{"compound": "V3Si2O8", "space_group": "Cmce", "method": "DFT-r2SCAN", "magnetic moment [μB/atom]": 0.00}
{"compound": "CdCr2Te4", "space_group": "Fd-3m", "method": "DFT-r2SCAN", "magnetic moment [μB/atom]": 0.86}